| Crystal | Space group | Case | Functional | Remark | Result |
|---|---|---|---|---|---|
| rhombohedral K6Sc7Zr14O14N14 | R3 | - | r²SCAN | - | total magnetic moment per atom 0.0 μB/atom |
| triclinic AuIn7Ga24O48 | P1 | (11-1)-oriented surface | r²SCAN | - | specific surface energy 0.5 J m⁻² |
| triclinic V2W3O14 | P1 | - | r2SCAN+D4 | - | total magnetic moment per atom 0.0 μB/atom |
| monoclinic K2SeS4 | C2/m | - | HSE06+D3 | - | total magnetic moment per atom 0.0 μB/atom |
| rhombohedral Pd2Pt3Hg2Bi4 | R-3m | (0001)-oriented surface | RPBE | on (0001), next to Hg and Pd | RPBE dissociative adsorption energy of O2 (adjacent fragments) -0.54 eV |
| tetragonal MgPdTe2 | P4/mmm | - | r2SCAN+rVV10 | - | total magnetic moment per atom 0.0 μB/atom |
| tetragonal CuAg5 | P4/mmm | (001)-oriented surface | the study of adsorption in HSE06+D4 (starting from r2SCAN's structures) | on one of two sides that nearly tie | energy of adsorption of hydrogen from D4-corrected HSE06 0.06 eV; CO adsorption energy (HSE06+D4) -0.27 eV; E_ads(H) − E_ads(CO) (HSE06+D4) 0.34 eV |
| orthorhombic Cu2Mg2(SO4)3 | Pbcn | - | r²SCAN | - | density ρ 3.30 g cm⁻³; E_hull (compound itself excluded from the hull) 57 meV per atom; cohesive energy per atom 4.53 eV per atom |